{"formula": "Na3LiGa4C4", "sg": "P-6m2", "xc": "HSE", "density ρ [g/cm³]": 3.771, "average nearest-neighbor distance ⟨dNN⟩ [Å]": 2.292, "unit-cell edge length a [Å]": 6.824, "c lattice constant [Å]": 4.398, "mean bond length between the Ga site and its 3 nearest neighbours [Å]": 1.970}
{"formula": "Pd5Si", "sg": "C2/m, monoclinic", "xc": "r²SCAN", "density ρ [g/cm³]": 10.60, "average nearest-neighbor distance ⟨dNN⟩ [Å]": 2.464, "unit-cell edge length a [Å]": 8.918, "b-axis lattice constant [Å]": 4.208, "c lattice constant [Å]": 5.376, "angle between the a and c axes of the conventional cell [°]": 119.5, "measured": "Pd5Si (monoclinic, P21): density 10.76 g/cm³ (calculated from X-ray cell)"}
{"formula": "Hf3Si2GeN8", "sg": "Cm, monoclinic", "case": "at 10 gigapascals", "xc": "HSE", "density ρ [g/cm³]": 8.774, "average nearest-neighbor distance ⟨dNN⟩ [Å]": 1.858, "first-shell ⟨d⟩ at the Hf site [Å]": 2.134}
{"formula": "Hf3NbC2Si2", "sg": "P-3m1, trigonal", "case": "P-3m1 ordering, 0% unlike pairs", "xc": "r²SCAN", "density ρ [g/cm³]": 9.788, "average nearest-neighbor distance ⟨dNN⟩ [Å]": 2.376, "unit-cell edge length a [Å]": 3.248, "c lattice constant [Å]": 26.31}
{"formula": "SnSe2", "sg": "P63/mmc, hexagonal", "xc": "r2SCAN+rVV10", "density ρ [g/cm³]": 6.203, "average nearest-neighbor distance ⟨dNN⟩ [Å]": 2.795, "unit-cell edge length a [Å]": 3.816, "c lattice constant [Å]": 11.75, "closest interatomic contact involving tin [Å]": 2.795, "measured": "SnSe2 (trigonal, P-3m1): density 6.01 g/cm³"}
{"formula": "Ti2V3Rh", "sg": "R-3m, rhombohedral", "xc": "r²SCAN", "density ρ [g/cm³]": 6.583, "average nearest-neighbor distance ⟨dNN⟩ [Å]": 2.637, "unit-cell edge length a [Å]": 4.980, "c lattice constant [Å]": 12.39, "mean bond length between the Ti site and its 16 nearest neighbours [Å]": 2.967}
{"formula": "TiRhCoTl", "sg": "F-43m, cubic", "xc": "r²SCAN", "density ρ [g/cm³]": 11.17, "average nearest-neighbor distance ⟨dNN⟩ [Å]": 2.714, "unit-cell edge length a [Å]": 6.268, "mean bond length between the Tl site and its 8 nearest neighbours [Å]": 2.714}
{"formula": "HfV2C2", "sg": "Immm", "xc": "r²SCAN", "density ρ [g/cm³]": 8.408, "average nearest-neighbor distance ⟨dNN⟩ [Å]": 2.062, "unit-cell edge length a [Å]": 3.092, "b-axis lattice constant [Å]": 3.996, "c lattice constant [Å]": 9.733, "mean bond length between the Hf site and its 4 nearest neighbours [Å]": 2.257}
{"formula": "Hf6Ga2Si", "sg": "P4/mmm, tetragonal", "xc": "r²SCAN", "density ρ [g/cm³]": 10.77, "average nearest-neighbor distance ⟨dNN⟩ [Å]": 2.696, "unit-cell edge length a [Å]": 4.760, "c lattice constant [Å]": 8.430, "mean bond length between the Si site and its 6 nearest neighbours [Å]": 2.410}
{"formula": "Be2Sn2P3Bi", "sg": "C2, monoclinic", "xc": "r²SCAN", "density ρ [g/cm³]": 5.213, "average nearest-neighbor distance ⟨dNN⟩ [Å]": 2.322, "unit-cell edge length a [Å]": 12.51, "b-axis lattice constant [Å]": 5.618, "c lattice constant [Å]": 5.618, "angle between the a and c axes of the conventional cell [°]": 116.0}
{"formula": "Co6RhNi", "sg": "Pmm2, orthorhombic", "xc": "r²SCAN", "density ρ [g/cm³]": 9.598, "average nearest-neighbor distance ⟨dNN⟩ [Å]": 2.461, "unit-cell edge length a [Å]": 2.527, "b-axis lattice constant [Å]": 8.131, "c lattice constant [Å]": 4.338, "mean bond length between the Rh site and its 12 nearest neighbours [Å]": 2.534}
{"formula": "Ru3Al2Co7", "sg": "P3m1, trigonal", "xc": "r²SCAN", "density ρ [g/cm³]": 8.845, "average nearest-neighbor distance ⟨dNN⟩ [Å]": 2.493, "unit-cell edge length a [Å]": 2.630, "c lattice constant [Å]": 24.12, "mean bond length between the Al site and its 12 nearest neighbours [Å]": 2.576}